crystal & system & theory & remark & result \\
\hline
Ir(111), with a quarter layer of O in fcc hollows (2×2) & C atom (bonded to O, and to Ir of the surface) of intact adsorbed Mo(CO)6, coverage 0.98 per nm² & r²SCAN ΔSCF on r²SCAN+rVV10 geometries & not checked against measurements; partly dissociated, with a bond stretched by over 18%; at best metastable, as a reacted form is lower; a bond of the surface opens & C 1s core-level shift (work function of the adsorbate-free surface added) with respect to C bound to O and Mo in gaseous molybdenum hexacarbonyl -1.53 eV; initial-state part of the C 1s shift (relative to C bonded to O and Mo in gaseous hexacarbonylmolybdenum, after adding the adsorbate-free surface's work function) 1.37 eV; final-state (screening) part of the C 1s shift (relative to C bonded to O and Mo in gaseous hexacarbonylmolybdenum, after adding the adsorbate-free surface's work function) -2.90 eV \\
amorphous 1:3:6 indium-gallium-zinc oxide & O atom (bonded to 1 In, 1 Ga and 1 Zn; 3.73 Å from the defect) at an O vacancy holding one H (charge -1; as H on metal; the missing O was bonded to 1 Ga and 2 Zn; nearest metals Ga at 1.5 Å, Zn at 1.7 Å, Zn at 1.8 Å, Zn at 2.7 Å and Ga at 3.3 Å) & r2SCAN meta-GGA & not checked against measurements; a learned potential made the glass; metals trap two of the electrons, and in HSE06 such forms are almost never as stable as charge +1; without the cell's charged background, about 0.2 eV higher per unit of positive charge; with the core hole its sign may differ & initial-state ΔBE(O 1s) vs. the O mean in the defect-free film -0.72 eV; initial-state contribution to the O 1s binding energy shift, referenced to the same atom with no defect present -0.29 eV \\
fluorinated monoclinic HfO2(001), with 7.6 bridging F per nm², after adsorbing 7.6 HF per nm² & 1.05 nm² cell & r²SCAN+rVV10 & a rebuilt layer, which a real surface needn't reach; the starting surface has a lower form & ⟨q$_{Bader}$⟩ before modification, surface O sites taking up 2 added H -1.22 e; mean net atomic charge (Bader) after modification, surface O with 2 added H neighbors -1.23 e; d$_{bb}$(O–Hf), mean over intact back bonds, before modification, surface O bonded to 2 added H 1.959 Å; avg. O-Hf back bond length, modified surface, intact bonds, surface O with 2 added H 2.303 Å \\
clean Mo(110) surface versus an a-SiO$_{2}$ surface with 4.1 OH groups per nm² & initial uptake of bis(ethylbenzene)molybdenum after the inhibitor bis(dimethylamino)dimethylsilane (100 Pa; a full layer wherever it stays), p$_{precursor}$ = 10 Pa & transition-state theory on r²SCAN+rVV10 (no better than guessing on published processes) & this method missed its lab check on sticking probabilities; first steps on ideal surfaces, not a film's selectivity; one patch of a glass that a learned potential made; the slab has a lower form; this approach missed its lab check on selectivity; uptake on Mo(110) may be too high; uptake on SiO2 is rough & log10[uptake rate on Mo(110) / uptake rate on SiO$_{2}$] at 150 °C 12.8; log10[uptake rate on Mo(110) / uptake rate on SiO$_{2}$] at 250 °C 9.8; log10[uptake rate on Mo(110) / uptake rate on SiO$_{2}$] at 350 °C 7.9 \\
amorphous 1:3:2 indium-gallium-zinc oxide & O atom (bonded to 2 Ga and 1 Zn; 2.99 Å from the defect) at interstitial H (charge +1; as a hydroxyl; nearest metals Zn at 2.2 Å, Zn at 2.4 Å, Ga at 2.4 Å, Zn at 2.5 Å and Zn at 2.5 Å) & HSE06 on r²SCAN geometries & such values missed their lab check; a learned potential made the glass & ¹⁷O quadrupole coupling constant (C_Q) 4.00 MHz \\
S substituting for Ru at the metastable form of the coincidence interface of RuAl(110) with O-terminated α-quartz SiO2(0001) & solute at the most open of the Ru sites, 1.26 nm² of interface per solute, matching 10:6 surface unit cells, rotated 0°, SiO$_{2}$ at 1.1% and -1% strain & r2SCAN meta-GGA & not checked against measurements; an idealized interface, with no sites tried inside the SiO2; the partner has distorted; the clean interface may be only metastable; a lower, rearranged form isn't counted; the host has moments that may be an artifact; the interface was relaxed in a higher electronic state & energy of the segregated solute minus that of the solute on a substitutional site in bulk RuAl -4.26 eV \\
hydroxylated monoclinic ZrO$_{2}$($\bar{1}$11) with 4.5 bridging OH nm⁻² & reaction O-H* + HfCp2Me2 → O-Hf(C5H5)Me2* + CpH (HfCp2Me2 = bis(cyclopentadienyl)dimethylhafnium), lateral cell area 1.33 nm², under 10 Pa of gas & transition-state theory on HSE06-D3(BJ)//r²SCAN+rVV10 & r2SCAN+rVV10 missed its lab check on sticking probabilities; a lower path may exist; includes a rearrangement of the surface; with estimated vibrations & log10(k/s⁻¹) from the adsorbed state at 250 °C 5.8 \\
beta-gallium oxide & (C$_{O}$ + H$_{i}$) complex, charge +3, at a 3-fold site of O, C1 but nearly Cs symmetry & r2SCAN meta-GGA & - & length of the defect's C-H bond 1.090 Å; total spin magnetic moment 0 μB \\
reaction WF$_{2}$Cl$_{4}$⁺(g) → WF$_{2}$Cl$_{3}$(g) + Cl⁺(g) & - & ωB97M-V//ωB97X-D3(BJ) & not checked against measurements & 0 K dissociation energy 4.74 eV \\
2×1-reconstructed (100) face of silicon with one hydrogen atom chemisorbed on every dimer atom & band of the C-C stretch of CH3 bonded to C (mixed with the wag of CH2 bonded to C and Si; one mode per cell) at the reacting site after the step Si-H* + Si(nPr)Cl3 → Si-Si(nPr)Cl2* + HCl, simulation cell of 1.2 nm² & DFT (PBEsol) & the product may have lower forms & average length of the stretching bonds 1.521 Å \\
amorphous 2:1:3 indium-gallium-zinc oxide & O atom (bonded to 3 In; to 3 In and 1 Zn without the defect; 3.38 Å from the defect) at interstitial H (charge -1; as a hydroxyl; nearest metals Zn at 2.5 Å, Zn at 2.5 Å, Zn at 2.6 Å, In at 2.7 Å and In at 2.7 Å) & r2SCAN meta-GGA & not checked against measurements; a learned potential made the glass; metals trap two of the electrons, and in HSE06 such forms are almost never as stable as charge +1; includes a lasting rearrangement of the glass; without the cell's charged background, about 0.2 eV higher per unit of positive charge; with the core hole its sign may differ & initial-state ΔBE(O 1s) vs. the O mean in the defect-free film -0.36 eV; initial-state contribution to the O 1s binding energy shift, referenced to the same atom with no defect present -0.26 eV \\
amorphous Ta$_{2}$O$_{5}$ surface bearing 4.7 OH groups per nm² & reaction O-H* + Ru(tmm)(CO)3 → O-Ru(CO)3(tmm·H)* (Ru(tmm)(CO)3 = tricarbonyl(trimethylenemethane)ruthenium) at a full inhibitor layer of (dimethylamino)trimethylsilane (bound by SiMe3(NMe2) + H* → SiC3H9* + C2H7N; 3.9 per nm²), less one molecule per cell,, lateral cell area 1.27 nm², under 10 Pa of gas & transition-state theory on optB88-vdW//r²SCAN+rVV10 & not checked against measurements; one patch of a glass that a learned potential made; the product can fall back, so it assumes a further step that takes 1 s; the slab has a lower form; with estimated vibrations & common logarithm of the net per-site reaction rate in s⁻¹ at 150 °C, competition from other reactions ignored -19.1; common logarithm of the net per-site reaction rate in s⁻¹ at 250 °C, competition from other reactions ignored -18.2; common logarithm of the net per-site reaction rate in s⁻¹ at 350 °C, competition from other reactions ignored -17.6 \\
bare Rh(111) slab & surface Rh atom (bonded to 9 Rh, and to Cl of the adsorbate; 0.1 Å above the adsorbate-free surface's top heavy atom; one of 4 alike) beside intact adsorbed NbCl5, adsorbed at a surface density of 1.01 × 10¹⁴ per cm² & r²SCAN on r²SCAN+rVV10 geometries & at best metastable, as a reacted form is lower & ground-state Bader charge of Rh 0.06 e; final-state Bader charge of Rh, including the core-hole charge -0.06 e \\
AlI on Al-terminated Al$_{3}$Ta(110) & - & detailed balance with unit sticking on rev-vdW-DF2 & this method missed its lab check on binding energies; the surface itself rearranges; some starts fell apart, so it may be short-lived & desorption rate constant at 200 °C, log10(k/s⁻¹) -1.0; desorption rate constant at 300 °C, log10(k/s⁻¹) 2.0; desorption rate constant at 400 °C, log10(k/s⁻¹) 4.1 \\
an isolated pair of neutral Na and Si atoms & lowest electronic state found, classical scattering by the repulsive part of the potential, by centre-of-mass energy & scalar-relativistic MP2 & not checked against measurements & MTCS at 100 eV 2.35 Å²; MTCS at 300 eV 1.33 Å²; MTCS at 1000 eV 0.560 Å²; MTCS at 3000 eV 0.222 Å² \\
Cu(111) (clean surface) & reaction HfCp(NMe2)3 → Hf(C5H5)(NMe2)2* + NMe2* (HfCp(NMe2)3 = (cyclopentadienyl)tris(dimethylamido)hafnium), supercell area of 0.88 nm² & r²SCAN+rVV10 & not checked against measurements & reaction energy with the products still adsorbed, referenced to the separated reactants -1.30 eV \\
tin-doped SiGe (F-43m) with a dopant concentration of 2.2×10²⁰ atoms/cm³ (0.926% of the germanium replaced) & ordered alloy supercell, periodic charge-neutral doping, pristine r2SCAN lattice constants & r2SCAN meta-GGA & not checked against measurements & direction-averaged linear strain of the lattice at zero stress 0.076 %; linear lattice strain per unit dopant concentration 3.49 Å^3; theoretical bandgap variation arising from impurity-induced lattice strain alone 0.004 eV \\
intermediate 1 in the scission of the Si-O bond of SiO$_{2}$ (cluster model Si(OSiH$_{3}$)$_{2}$(OH)-OH) by the HF$_{2}$⁻ anion in an aqueous medium & 3 further explicit waters, etchant at 1 mol/L, associative path; at this point: adduct & B3LYP-D4/C-PCM & - & interatomic distance r(Si-O) for the bond to the departing group 1.693 Å; new Si–F bond length 1.720 Å; angle between the newly bound group and the leaving group at the reaction center 88 degrees \\
amorphous 3:2:1 indium-gallium-zinc oxide & O atom (bonded to 2 In, 1 Ga and 1 Zn; 3.03 Å from the defect) at interstitial H (charge -1; as H on metal; nearest metals In at 1.9 Å, In at 2.0 Å, Ga at 2.8 Å, Ga at 3.0 Å and In at 3.5 Å) & LAK on r²SCAN geometries & such values missed their lab check; a learned potential made the glass; the structure isn't a minimum in HSE06; usually not the lowest form at this charge & ¹⁷O quadrupole coupling constant (C_Q) -3.69 MHz \\
gaseous HfCp2(NH2)2 & name: diamidobis(cyclopentadienyl)hafnium & PBE0-D3(BJ)//ωB97X-D3(BJ) & not checked against measurements & vertical ionisation energy (VIE) 7.19 eV; adiabatic ionization energy 6.99 eV \\
O interstitial in amorphous In-Ga-O (In:Ga = 2:1) & at a site where it rests at charge 0 as a peroxide ion, with O bonded to In at 2.18 Å, In at 2.23 Å, In at 2.26 Å, and O bonded to In at 2.17 Å, In at 2.43 Å, In at 2.56 Å & HSE06 (relaxed in HSE06) & a learned potential made the glass; not checked against measurements, and a related check on crystals missed; one site in one model & correlation energy U -0.89 eV \\
clean TiN(100) surface & reaction iPrOH → C3H7O* + H* (by C-H scission, on the surface's metal atoms; iPrOH = isopropanol), lateral cell area 1.16 nm², under 10 Pa of gas & transition-state theory on r²SCAN+rVV10 & this method missed its lab check on sticking probabilities; its electronic state is in doubt; with estimated vibrations & Arrhenius activation energy E$_{a}$ with the adsorbed state as initial state, T = 250 °C 1.65 eV; log10 of the prefactor of the reaction from the adsorbed state in s⁻¹ at 250 °C 12.8; log10(k/s⁻¹) from the adsorbed state at 250 °C -3.1 \\
bare Ru(0001) & reaction Ru(EtCp)2 → C14H17Ru* + H* (by C-H scission; Ru(EtCp)2 = bis(ethylcyclopentadienyl)ruthenium) at a full inhibitor layer of ethanol (bound by EtOH → C2H5O* + ½ H2; 5.7 per nm²), 1.57 nm² cell & optB88-vdW//r²SCAN+rVV10 & not checked against measurements; the inhibitors move aside, over an unknown barrier & saddle-point energy relative to the isolated reactants 0.88 eV; activation barrier from the adsorbed state 1.74 eV; ΔE$_{TS}$, inhibited minus uninhibited surface, each at its best site 2.56 eV; reaction energy with the products still adsorbed, referenced to the separated reactants 0.04 eV \\
bare rutile SnO2(110) & ordered monolayer of the thiol C12H26S (R-SH → RS* + H*, R = dodecyl, H* on a surface anion), 2.33 molecules/nm², 1 per cell & BEEF-vdW on rev-vdW-DF2 geometries & this kind of calculation missed its lab check; sensitive to the slab's thickness; such changes were mostly too negative & ΔWF upon coating (vacuum-level offset, band bending not included) -1.10 eV \\